Computed values

| Compound | Theory | Remark | Valence offset (film less substrate) [eV] | Conduction offset (film less substrate) [eV] |
|---|---|---|---|---|
| trigonal Pr₂O₂Se(0001)/trigonal MgO₂H₂(0001) heterojunction | r2SCAN+rVV10 with HSE06 band edges | 4f levels left out | 2.40 | -1.15 |